First-principles data

K6Po2O (space group P-3m1); r²SCAN+rVV10; m_n* parallel to the (001) plane: 0.27 m_e; m_e* along c: 0.26 m_e
I2Cl (space group C2, no. 5); r²SCAN+rVV10; electron effective mass m_e* at 2° from c: 0.67 m_e; effective electron mass in the b direction: 0.93 m_e; effective mass of conduction electrons along a direction inclined 2° to the reciprocal lattice vector a*: 6.4 m_e
Cu2TeI4 (space group I4/m, no. 87); r²SCAN+rVV10; m_n* parallel to the (001) plane: 0.70 m_e; m_e* along c: 1.9 m_e
NpBiAgS4 (space group Imma, no. 74); r²SCAN+rVV10; effective electron mass in the b direction: 4.7 m_e; m_e* along c: 9.7 m_e; electron effective mass m_e* along the a direction: 22 m_e
BaB2H6 (space group R3m, no. 160); r²SCAN+rVV10; m_n* parallel to the (001) plane: 0.65 m_e; m_e* along c: 12 m_e
Bi2NdRb3Se6 (space group C2/m, no. 12); r²SCAN+rVV10; electron effective mass m_e* along the a direction: 0.41 m_e; effective electron mass in the b direction: 0.45 m_e; m_e* (⊥ ab): 4.2 m_e
Cr4Ga6Se15 (space group Cm, no. 8); r2SCAN meta-GGA; m_e* at 9° from [101]: 4.2 m_e; effective electron mass in the b direction: 8.9 m_e; effective mass m_n* for electrons 23° away from the a axis: 17 m_e
Ba4Te3F2 (space group C2/m, no. 12); r²SCAN+rVV10; effective electron mass in the b direction: 0.28 m_e; effective mass m_n* for electrons 13° away from the a axis: 0.53 m_e; electron mass 13° off the ab-plane normal: 1.5 m_e